DFT results

Formula	Case	Theory	Remark	ΔE_B(As 3d) relative to the same atom in the defect-free system [eV]
As-terminated In0.5Ga0.5As(001) capped with Al2O3	As atom (bonded to 1 Ga at 2.42 Å, 1 Al at 2.57 Å and 1 In at 2.69 Å; 4.2 Å from the defect's centre; 0.6 Å into the In0.5Ga0.5As from the interface) at an As dangling bond (backed by one As, one Ga and one In) with O in place of the As (charge -2; 1.6 Å into the In0.5Ga0.5As from the interface) in a stack	HSE06 ΔSCF	atoms' shifts narrowly missed their lab check; one small model of the interface; the alloy is an ordered stand-in; includes a wider rearrangement of the stack	-1.16